PBEsol, with HSE06's band energies run on Sr3Si2As4 (C2/c), carriers: electrons finished: electron mobility from full matrix elements, along the best axis = 140 cm²/(V s), weighted electron mobility, the mobility times the density-of-states mass to the power 3/2 = 41 cm²/(V s), momentum relaxation time of electrons = 20 fs, size of the Seebeck coefficient with 10¹⁸ electrons per cm³, by that model = 410 μV/K, acoustic phonons' share of the electrons' resistance, to the nearest 5% = 5 %, electrons' density-of-states mass on HSE06's bands = 0.60 mₑ